Simulation summary

[r²SCAN+rVV10] superlattice of alternating (111) layers of perovskite SrTiO3 and BaTiO3, 1 and 3 cation planes in turn, stress-free, space group R3m (remark: not checked against measurements): max. O displacement from ideal site = 0.04 Å
[r²SCAN+rVV10] anatase TiO2 co-doped with 1 Ga and 1 P on Ti sites per 8 formula units, lowest arrangement found, stress-free, space group P1 (remark: not checked against measurements): max. O displacement from ideal site = 0.69 Å
[r²SCAN+rVV10] superlattice of alternating (111) layers of perovskite SrTiO3 and SrHfO3, 1 and 3 cation planes in turn, stress-free, space group P21/c (remark: not checked against measurements): max. O displacement from ideal site = 0.41 Å
[r²SCAN+rVV10] Zr-substituted perovskite CaTiO3 (6 Zr on Ti sites per 8 formula units), one quasi-random cell, stress-free, space group P21 (remark: not checked against measurements): max. O displacement from ideal site = 0.71 Å
[r²SCAN+rVV10] rutile TiO2 with 1 Ti replaced by Er and 1 by Ta in a supercell of 8 formula units, lowest arrangement found, stress-free, space group Cm (remark: not checked against measurements): max. O displacement from ideal site = 0.23 Å
[r²SCAN+rVV10] Ruddlesden-Popper Sr2TiO4 with 1 Zr for Ti in 4 formula units, stress-free, space group P4/m (remark: not checked against measurements): max. O displacement from ideal site = 0.30 Å
[r²SCAN+rVV10] Zr-substituted perovskite CaTiO3 (7 Zr on Ti sites per 8 formula units), one quasi-random cell, stress-free, space group P-1 (remark: not checked against measurements): max. O displacement from ideal site = 0.69 Å
[r²SCAN+rVV10] Ba-substituted perovskite SrTiO3 (4 Ba on Sr sites per 8 formula units), one quasi-random cell, (001) film at +2% biaxial strain, space group Ama2 (remark: not checked against measurements; for one orientation of the dopants): max. O displacement from ideal site = 0.09 Å
[r²SCAN+rVV10] a (111) superlattice of perovskite SrTiO3 and BaTiO3, 1 and 1 cation planes in turn, stress-free, space group R3m (remark: not checked against measurements): max. O displacement from ideal site = 0.01 Å
[r²SCAN+rVV10] anatase TiO2 co-doped with 1 Ga and 1 V on Ti sites per 8 formula units, lowest arrangement found, stress-free, space group P-42m (remark: not checked against measurements): max. O displacement from ideal site = 0.07 Å
[r²SCAN+rVV10] Zr-substituted perovskite CaTiO3 (3 Zr on Ti sites per 8 formula units), one quasi-random cell, stress-free, space group P1 (remark: not checked against measurements): max. O displacement from ideal site = 0.70 Å
[r²SCAN+rVV10] anatase TiO2 co-doped with 1 Sc and 1 V on Ti sites per 8 formula units, lowest arrangement found, stress-free, space group P-42m (remark: not checked against measurements): max. O displacement from ideal site = 0.13 Å
[r²SCAN+rVV10] anatase TiO2 co-doped with 1 Ba and 2 Ta on Ti sites per 8 formula units, lowest arrangement found, stress-free, space group P2 (remark: not checked against measurements): max. O displacement from ideal site = 0.93 Å
[r²SCAN+rVV10] perovskite SrTiO3 with 1 Y for Ti and 1 F for O in 4 formula units, lowest arrangement found, stress-free, space group P1 (remark: not checked against measurements): max. O displacement from ideal site = 0.67 Å, max. F displacement from ideal site = 0.57 Å
[r²SCAN+rVV10] anatase TiO2 co-doped with 2 Sc and 2 Sb on Ti sites per 8 formula units, lowest arrangement found, stress-free, space group P2221 (remark: not checked against measurements): max. O displacement from ideal site = 0.13 Å
[r²SCAN+rVV10] perovskite (SrHfO3)_8 cell with 1 O missing and Ga occupying 2 of the Hf positions, lowest arrangement found, stress-free, space group Amm2 (remark: not checked against measurements): max. O displacement from ideal site = 0.55 Å